Calculated properties

## Sr2MgWO6 (I4/m)
DFT-PBEsol results
conduction-band effective mass: 1.16 m_e

## Hg₂SO₄ (mercurous sulfate) (P2/c), biaxial ε_∥ = -2%, (001) plane
rev-vdW-DF2 results
conduction-band effective mass: 0.38 m_e

## SnSSe, freestanding sheet
r²SCAN+rVV10 results
remark: doubtful: the differences between the cells may be largely numerical noise or rounding
conduction-band effective mass: 0.34 m_e

## GeSi₃O₈ (C2)
r²SCAN+rVV10 results
conduction-band effective mass: 0.56 m_e